First-principles data

Crystal	Symmetry	System	Functional	Result
PaNi₃	#166	-	DFT (r2SCAN)	calculated E_gap 0.0 eV
Cr₅N₆	#193	interstitial Si atom (Siᵢ)	DFT (r2SCAN)	relaxation volume Ω_rel of an interstitial silicon atom 13.4 Å³; net cell magnetic moment change ΔM for one added Si atom 4 μ_B